Computed values

Q: What does B2GP-PLYP-D3(BJ)//ωB97X-D3(BJ) give for gaseous BEt2Cl (name: chlorodiethylborane) (remark: not checked against measurements; the ion is at best metastable)?
A: The adiabatic electron affinity is -0.38 eV and the anion vertical detachment energy is 0.49 eV.

Task: estimate the ωB97M-V//ωB97X-D3(BJ) result for gaseous NbO(OH) (name: hydroxooxoniobium) (remark: not checked against measurements; a ground state's spin is unsure).
Answer: adiabatic electron affinity 1.07 eV and anion vertical detachment energy 1.24 eV